crystal	symmetry	method	interband threshold energy Eib [eV]	solar-weighted absorptance of an optically thick sample [%]	T_vis of a 10 nm film [%]	width of the hyperbolic region [eV]	interband ε2 averaged over 800–2500 nm
As1 Ba1 O1 Zn1	P-3m1, trigonal	r2SCAN meta-GGA	1.50	74	66	0.00	0.31
B2 O4 Yb1	Pbcn, orthorhombic	r2SCAN meta-GGA	1.18	88	88	0.00	0.95
Mo3 S6 Te2 W1	P-6m2, hexagonal	r²SCAN+rVV10	0.86	61	34	0.00	2.3